ωB97M-V//ωB97X-D3(BJ) gives the gas-phase dissociative electron attachment e⁻ + PtMe2 → PtMe⁻ + CH3 (remark: not checked against measurements) a thermochemical threshold energy at 0 K of 1.32 eV.
optB88-vdW on rev-vdW-DF2 geometries predicts that an ordered monolayer of the thiol C6HF5S (R-SH → RS* + H*, R = pentafluorophenyl, H* on a surface anion) on pristine Cu₂O(111) (2.15 molecules/nm², 2 per cell) (remark: not checked against measurements; a non-stoichiometric surface may be more stable; includes a rearrangement of the surface) has a reaction energy per molecule (from the uncoated surface and the gas, negative if favourable) of -2.41 eV.
optB88-vdW//r²SCAN+rVV10 gives butanethiol adsorbed on bare Ta(110) (1.23 nm² cell) (remark: not checked against measurements) a molecular adsorption energy (negative if bound) of -1.77 eV.
r²SCAN-D4//ωB97X-D3(BJ) gives gaseous MgHEt (name: ethylhydridomagnesium) (remark: not checked against measurements; the ion is at best metastable) an adiabatic electron affinity of 0.27 eV and an anion vertical detachment energy of 0.66 eV.
rev-vdW-DF2 predicts that CH2C(C)CHC adsorbed on Ru(0001) has a net Bader charge on the adsorbate of -1.06 e, a work function change on adsorption (one adsorbate per 1.02 nm²) of -0.44 eV and a highest harmonic wavenumber of the adsorbate of 3114 cm-1.
one-shot HSE06 on r²SCAN+rVV10 orbitals and geometries gives a T-phase (P42/nmc) Hf₀.₅Zr₀.₅O₂ (112) film with 8 layers of metal ions and vacuum on both sides (indexed with a = 3.6 Å, b = 3.6 Å, c = 5.2 Å, alternating Hf/Zr planes, (2×1) surface cell, unpassivated) (remark: not checked against measurements) an energy of the crystal that it was cut from relative to the bulk monoclinic (P21/c) phase of 125.9 meV per cation.
rev-vdW-DF2 gives the Al(C₂H₅)₂ + TaCl₅ → Al(C₂H₅)₂Cl + TaCl₄ reaction with all species adsorbed on Al-terminated Al₃Ta(110) a Ta-Cl distance in the transition state (breaking bond) of 3.17 Å, a Al-Cl distance in the transition state (forming bond) of 3.32 Å, a magnitude of the transition state's imaginary frequency (rigid slab) of 65 cm-1, a net Bader charge on the adsorbate in the transition state of -2.51 e and a zero-point correction to the forward barrier of 0.01 eV.
optB88-vdW//rev-vdW-DF2 predicts that SiI₃ on the Sc/Si-terminated ScSi(010) surface (c < a < b setting) (remark: the same calculation in rev-vdW-DF2 missed its lab check; the program warned about an electronic state; some starts fell apart, so it may be short-lived) has a formation energy (against HI(g), SiH4(g) and H2(g)) of -5.22 eV.
rev-vdW-DF2 gives Al bearing 3 N(CH₃)₂ ligands, adsorbed on the mixed Al–Rh-terminated (110) facet of RhAl (remark: this method missed its lab check) an adsorption energy (negative if bound) of -2.69 eV and a formation energy (against Al(s), CH4(g), NH3(g) and H2(g)) of 2.28 eV.
DD-r²SCAN gives a nitrogen substitutional on oxygen in InGaZnO₄ in P2/m (cations ordered, O site, first shell of 3 In + 1 Zn with mean distance 2.12 Å, m_tot = 1 μB at q = +4 and 2 μB at q = +3, metastable (not lowest-energy) state at q = +3) (remark: it has rearranged away from the named sites; one charge is never the lowest (negative U); an unsure charge correction) a transition level above valence band (+4/+3) of 3.02 eV and a transition level below conduction band (+4/+3) of 1.06 eV.
transition-state theory on r²SCAN+rVV10 predicts that the reaction Ru(CO)3(dmbd·H)* + H2 → RuH(CO)3(dmbd·H)* + H* (with that H on an atom that held the fragment) on amorphous Ta2O5 with 4.7 OH per nm², carrying the product of O-H* + Ru(dmbd)(CO)3 → O-Ru(CO)3(dmbd·H)* (surface cell area 1.27 nm², p = 10 Pa) (remark: not checked against measurements; one patch of a glass that a learned potential made; the precursor's own reaction is doubtful; the saddle may be that of another motion; the slab has a lower form; with estimated vibrations) has a log10 of the prefactor of the reaction from the adsorbed state in s⁻¹ (250 °C) of 10.7 and a log10 of the rate constant of the reaction from the adsorbed state in s⁻¹ (250 °C) of 0.2.
PBE0-D3(BJ)//ωB97X-D3(BJ) gives the SiCl₃(CH₂CH₂CH₃)···Si(OCH₃)(OSiH₃)₃ reactant complex on the gas-phase pathway to SiCl₂(OCH₃)(CH₂CH₂CH₃) + SiCl(OSiH₃)₃ (singlet; second reactant: a molecular model of a methoxy group; surface modeled: silica) (remark: not checked against measurements) an enthalpy at 298 K relative to the separated reactants of -26.7 kJ/mol.
harmonic transition-state theory on optB88-vdW//rev-vdW-DF2 gives SiI₃OCH(CH₂N(CH₃)₂)(CH₃)* dissociation to SiI₃* + dmap* over NiSi(111) (Ni/Si termination) (dmap: 1-dimethylamino-2-propoxide) (remark: the same calculation in rev-vdW-DF2 missed its lab check on barriers; a lower path, on which other bonds change too, may exist; it probably has a faster way to split; only an estimate, as no saddle converged) a log10 of the forward rate constant in s⁻¹ (200 °C) of 0.5, a log10 of the forward rate constant in s⁻¹ (300 °C) of 2.5, a log10 of the forward rate constant in s⁻¹ (400 °C) of 4.0, a log10 of the backward rate constant in s⁻¹ (300 °C, per site at unit coverages) of -7.8 and a log10 of the reaction probability per collision from the gas (300 °C) of -1.3.
r²SCAN + Boltzmann transport with a constant relaxation time predicts that TaOsTe₄ in Pmn2₁ (crystal structure from r²SCAN, cell edges a, b, c in order of increasing length) (remark: this method missed its lab check on Hall coefficients for a constant mean free path; without dispersion, so weakly bound layers or chains may lie too far apart; so anisotropic that a polycrystal's value can lie far from the mean) has an ordinary weak-field Hall coefficient at 295 K (negative if electron-like) (field along a) of 31.3 ×10⁻¹⁰ m³/C, an ordinary weak-field Hall coefficient at 295 K (negative if electron-like) (field along b) of 15.2 ×10⁻¹⁰ m³/C, an ordinary weak-field Hall coefficient at 295 K (negative if electron-like) (field along c) of 10.8 ×10⁻¹⁰ m³/C and an ordinary weak-field Hall coefficient at 295 K (negative if electron-like) (averaged over directions) of 19.1 ×10⁻¹⁰ m³/C.
RPBE ΔSCF on r²SCAN+rVV10 geometries gives an N atom (bonded to H and 2 Si, and to Ta of the surface) of intact adsorbed SiMe3(NHSiMe3) on clean, distorted cubic TaN(100) surface (adsorption density 0.65 nm⁻²) (remark: its lab check passed, but had no case like this; the thin slab distorts; the surface is metastable, as it has a lower form; the slab is probably too thin, so it may be 0.4 eV off; at best metastable, as a reacted form is lower; the hole is probably overscreened in this small cell) a core-level N 1s binding energy (from the Fermi level, calibrated to one measured line) of 399.71 eV and a core-level N 1s binding-energy shift (relative to the substrate's own line) of 1.26 eV.
r²SCAN-D4//ωB97X-D3(BJ) predicts that the gas-phase ion-pair formation e⁻ + Hf(MeCp)(NMe2)3 → Hf(NMe2)3⁺ + MeCp⁻ + e⁻ (remark: not checked against measurements) has a thermochemical threshold energy at 0 K of 7.78 eV.